| crystal | space group | case | theory | remark | result |
|---|---|---|---|---|---|
| Mg3YAu4 | P4/mmm | constrained to the Mg3YPd4 lattice | PBEsol | - | average DOS within approximately ±0.2 eV of the Fermi level 0.396 states/eV per atom |
| HfSnS2Te2 | P3m1 | - | HSE06 | - | average DOS within approximately ±0.2 eV of the Fermi level 0.133 states/eV per atom |
| AuInSn | F-43m | - | PBEsol | - | average DOS within approximately ±0.2 eV of the Fermi level 0.346 states/eV per atom; average v_F 10.68 10⁵ m/s; G_VRH 16.80 GPa; Hill-averaged Young's modulus 46.90 GPa; c11 99.32 GPa; c12 62.58 GPa |
| FePd5 | P-62m | - | r2SCAN | doubtful: two programs disagree under PBEsol | average DOS within approximately ±0.2 eV of the Fermi level 0.642 states/eV per atom |
| In3Al2Bi2 | C2/m | on the lattice of In3Ga2Bi2 | r2SCAN | doubtful: it relaxed to a cell whose proportions differ from the given one's by over 8% | average DOS within approximately ±0.2 eV of the Fermi level 0.401 states/eV per atom |
| Cr3Si | Fm-3m | uniaxial [001] strain of -1.6% | LDA | doubtful | average DOS within approximately ±0.2 eV of the Fermi level 0.772 states/eV per atom; average v_F 2.322 10⁵ m/s; spin polarisation near the Fermi level -45.20 %; largest atomic spin magnetic moment 1.531 μ_B |
| Ta7Pt | I4/mmm | uniaxial [100] strain of -0.5% | BLYP | - | average DOS within approximately ±0.2 eV of the Fermi level 0.742 states/eV per atom; elastic strain energy 0.259 meV/atom; axial stress under uniaxial loading (tensile positive) -0.909 GPa |
| In4NP2As | R3m | P = 4 GPa | v2-sregTM | - | average DOS within approximately ±0.2 eV of the Fermi level 0.070 states/eV per atom |
| Au4Al3 | I4/mmm | [110], [001] shear strain component = +5.4% | r2SCAN | - | average DOS within approximately ±0.2 eV of the Fermi level 0.148 states/eV per atom; elastic strain energy 7.014 meV/atom; τ 2.756 GPa |
| Nb2BP | P6_3/mmc | - | r²SCAN+SOC | - | average DOS within approximately ±0.2 eV of the Fermi level 0.265 states/eV per atom |
| V2GeN | P6_3/mmc | constrained to the Ti2GeN lattice | WC | - | average DOS within approximately ±0.2 eV of the Fermi level 1.011 states/eV per atom |
| Zr2VC | P-6m2 | - | PBEsol | - | average DOS within approximately ±0.2 eV of the Fermi level 1.141 states/eV per atom |
| RuNiAl2 | Fm-3m | - | LDA | - | average DOS within approximately ±0.2 eV of the Fermi level 0.404 states/eV per atom; average v_F 4.545 10⁵ m/s |
| VRuCoSi3 | R3m | +2% equibiaxial strain in (0001) | r2SCAN | doubtful: two programs disagree under PBEsol | average DOS within approximately ±0.2 eV of the Fermi level 0.805 states/eV per atom; elastic strain energy 11.24 meV/atom; average in-plane stress (tensile positive) 5.611 GPa |
| Nb4MoAl | P4/mmm | - | PBEsol | - | average DOS within approximately ±0.2 eV of the Fermi level 0.578 states/eV per atom; G_VRH 66.23 GPa; Hill-averaged Young's modulus 177.8 GPa; c11 284.4 GPa; c12 149.8 GPa; c13 132.1 GPa |
| Rh2CdHg3 | Cmmm | - | PBEsol | - | average DOS within approximately ±0.2 eV of the Fermi level 0.367 states/eV per atom; G_VRH 42.82 GPa; Hill-averaged Young's modulus 116.1 GPa; Poisson's ratio (Voigt–Reuss–Hill average) 0.356; v_L (polycrystal) 3.624 km/s; transverse wave speed c_T in a polycrystalline solid 1.713 km/s |
| AuSn2 | R-3m | +0.75% shear strain between [11-20] and [0001] | LDA+SOC | - | average DOS within approximately ±0.2 eV of the Fermi level 0.505 states/eV per atom; average v_F 8.980 10⁵ m/s |
| La2Sc2Sn2N | I4/mmm | constrained to the La2Sc2Ge2N lattice | MS-PBEl | - | average DOS within approximately ±0.2 eV of the Fermi level 0.697 states/eV per atom |
| Ta3Si | I4/mmm | constrained to the Zr3Si lattice | r²SCAN+rVV10 | - | average DOS within approximately ±0.2 eV of the Fermi level 1.173 states/eV per atom; average v_F 2.556 10⁵ m/s |
| YAgGe | P6_3mc | - | HSE06 | - | average DOS within approximately ±0.2 eV of the Fermi level 0.095 states/eV per atom |
| Rh3CuAl2 | P4/mmm | - | PBEsol | - | average DOS within approximately ±0.2 eV of the Fermi level 0.521 states/eV per atom; G_VRH 101.1 GPa; Hill-averaged Young's modulus 261.9 GPa; c11 314.9 GPa; c12 162.4 GPa; c13 165.8 GPa |
| Mg2Pd | I4/mcm | - | BEEF-vdW | doubtful | average DOS within approximately ±0.2 eV of the Fermi level 0.281 states/eV per atom |
| TiRu4Zn2Ge | P4/mmm | - | PBEsol+SOC | - | average DOS within approximately ±0.2 eV of the Fermi level 0.945 states/eV per atom |
| NbPtGe | P63mc | on the lattice of ZrPtGe | LDA | - | average DOS within approximately ±0.2 eV of the Fermi level 1.057 states/eV per atom |
| TiCoGe | P-62m | - | PBEsol+SOC | doubtful: the average over energy may be far from the value at the Fermi level itself, and can even change the other way | average DOS within approximately ±0.2 eV of the Fermi level 0.823 states/eV per atom |
| Ti4AgInN2 | P-6m2 | - | optB88-vdW | - | average DOS within approximately ±0.2 eV of the Fermi level 0.581 states/eV per atom |
| Ni5Sn | Cmmm | - | PBEsol | - | average DOS within approximately ±0.2 eV of the Fermi level 1.405 states/eV per atom; G_VRH 74.32 GPa; Hill-averaged Young's modulus 198.7 GPa; Poisson's ratio (Voigt–Reuss–Hill average) 0.337; v_L (polycrystal) 5.570 km/s; transverse wave speed c_T in a polycrystalline solid 2.764 km/s |
| Nb4CN3 | Pm | - | TM | - | average DOS within approximately ±0.2 eV of the Fermi level 0.448 states/eV per atom |
| CaCu2AlS4 | I-42m | constrained to the CaAg2AlS4 lattice | r2SCAN | doubtful: the average over energy may be far from the value at the Fermi level itself, and can even change the other way | average DOS within approximately ±0.2 eV of the Fermi level 0.372 states/eV per atom |
| LaScNi2Al2 | P-3m1 | - | HSE06 | - | average DOS within approximately ±0.2 eV of the Fermi level 0.610 states/eV per atom |
| LaCuGa2Al | I-4m2 | constrained to the LaAgGa2Al lattice | BEEF-vdW | - | average DOS within approximately ±0.2 eV of the Fermi level 0.298 states/eV per atom |
| SnSTe | R-3m | constrained to the TiSTe lattice | PBEsol+SOC | - | average DOS within approximately ±0.2 eV of the Fermi level 0.440 states/eV per atom |